alpha-SnO in P4/nmm, F on O's site; DD-RSH-CAM; d$_{min}$(F–Sn), q = +1 2.34 angstrom; displacement of F from the lattice site in charge state +1 0.01 angstrom